Ti [P63/mmc, #194], crystal surface cut parallel to the (1 1 -2 11) plane, non-reconstructed, misoriented from the (0001) plane by PBEsol (remark: not checked against measurements) => γ_surf 2.3 J/m²
a free-standing (010) film of 5 cation layers cut from polar orthorhombic (Pca21) Hf0.5Zr0.5O2, polar axis c, Hf and Zr in alternate planes, bare by HSE06 on r2SCAN+rVV10 geometries (remark: not checked against measurements; it may have no barrier to the lower form; only metastable) => γ_surf (mean of both faces) 1.8 J/m², energy with respect to the bulk monoclinic (P21/c) phase 676.4 meV per cation, absolute value of the vacuum-level discontinuity across the film 0.16 eV
freestanding (100)-oriented film of GeO2 in the α-PbO2 structure (Pbcn, 6 cation layers thick), indexed with a = 4.3 Å, b = 5.3 Å, c = 4.8 Å, coverage of 1 HF per 25 Å² on each surface by LDA on r2SCAN+rVV10 geometries (remark: not checked against measurements) => γ_surf (mean of both faces, relative to the crystal and free HF at 0 K) 0.4 J/m², 0 K formation energy E_f relative to bulk rutile (P42/mnm) and HF(g) 189.6 meV per cation, total energy of the uncleaved crystal relative to that of bulk rutile (space group P42/mnm) 91.3 meV per cation, ΔE_ads per HF vs. the bare slab (exothermic if negative) -2.450 eV
P-3m1 hexagonal La2O3 (01-11) film, free-standing, 6 cation layers, indexed using lattice parameters 3.9, 3.9 and 6.1 Å, 2×1 simulation cell, 3 HF per 55 Å² added to each of the two surfaces by r2SCAN on r2SCAN+rVV10 geometries (remark: not checked against measurements) => γ_surf (mean of both faces, relative to the crystal and free HF at 0 K) -1.1 J/m², energy relative to bulk hexagonal (P-3m1) phase and free HF at 0 K -305.5 meV per cation, ΔE_ads per HF vs. the bare slab (exothermic if negative) -2.077 eV
Ni [Fm-3m, #225], (354) facet, non-reconstructed, misoriented from the (111) plane by RPBE on rescaled PBEsol geometries (remark: not checked against measurements) => γ_surf 1.9 J/m² [experimental value: Ni (Fm-3m): mean surface energy 1.94 J/m² (at melting point, in vacuum, zero creep)]
titanium nitride (TiN) [Fm-3m, #225], (375) facet, unreconstructed, vicinal to Ti-terminated (111), lowest-energy step-edge termination (PBEsol, midway chemical potentials), least-coordinated atom Ti with 3 neighbours, 1 excess N atom per period relative to bulk and terraces by r2SCAN+rVV10 on rescaled PBEsol geometries (remark: not checked against measurements; run without spin, though a magnetic state lies lower) => γ_surf (chemical potentials midway between the pure elements' limits) 3.7 J/m²
freestanding (010)-oriented ZrO2 thin film 6 cation layers thick, cut from the ferroelectric orthorhombic Pca2_1 phase, bulk P along [001], HF surface density of 2 per 27 Å² on each of the two faces by one-shot HSE06 on r2SCAN+rVV10 orbitals and geometries (remark: not checked against measurements) => γ_surf (mean of both faces, relative to the crystal and free HF at 0 K) -0.8 J/m², energy with respect to the bulk monoclinic (P21/c) phase and isolated HF at 0 K -167.7 meV per cation